Calculated properties

- low-cristobalite SiO$_2$(101) (single-silanol coverage: 4.9 nm⁻²), band of the O-H stretch of OH bonded to Ga and Hf (one mode per cell) at the reacting site after the step Hf-O-H* + GaMe3 → Hf-O-GaMe2* + CH4 (earlier: HfCl4 binds at O-H and loses Cl as HCl, then H2O replaces the grafted group's Cl with OH, releasing HCl (three times)), supercell cross-section 1.6 nm²: GGA-PBEsol (remark: the product may have lower forms) mean internuclear distance r of the bonds taking part in the stretch 0.968 Å